We ran r2SCAN+rVV10 on La2GaN3 (C2/c) and found that its calculated bandgap energy is 2.07 eV.

When the (011) facet of La₂Ni₂Al (Immm) is calculated with RPBE, the adsorption energy of intact N₂ (RPBE) is -1.10 eV.

When the (021) facet of Au₂SiSe₃ (Cc) is calculated with PBEsol (remark: perhaps lowered by a distortion), the surface energy per unit area is 0.26 J/m2.

We ran r2SCAN on Sm₂MgGe₂ (P4/mbm) (remark: 4f levels left out) and found that its calculated bandgap energy is 0.00 eV.

We ran r2SCAN on GaAsO₄ (I4̄) and found that its magnetic moment is 0.00 μB per atom.

When Ac2TeSe (P63/mmc) is calculated with r2SCAN+rVV10, the shear modulus is 28 GPa and the elastic modulus (E) is 74 GPa.

We ran r2SCAN on the (010) facet of CoGaAl (Pnma) (spin polarisation off) and found that its work function Φ is 4.73 eV.

We ran r2SCAN+rVV10 on the (0001) surface of Ti4In2C3 (P63/mmc) and found that its work function Φ is 4.23 eV.